* amorphous gallium zinc oxide with an atomic Ga:Zn ratio of 1:5, O atom (bonded to 1 Ga and 3 Zn; 3.18 Å from the defect) at an O vacancy holding one H (charge -1; as H on metal; the missing O was bonded to 4 Zn; nearest metals Zn at 1.6 Å, Zn at 1.7 Å, Zn at 1.7 Å, Zn at 2.2 Å and Zn at 3.5 Å): DFT-r2SCAN (remark: not checked against measurements; a learned potential made the glass; metals trap two of the electrons, and in HSE06 such forms are almost never as stable as charge +1; without the cell's charged background, about 0.2 eV higher per unit of positive charge; with the core hole its sign may differ) initial-state O 1s core-level binding energy shift relative to the O average in the defect-free film 0.43 eV, initial-state ΔBE(O 1s) vs. the same atom without the defect -0.22 eV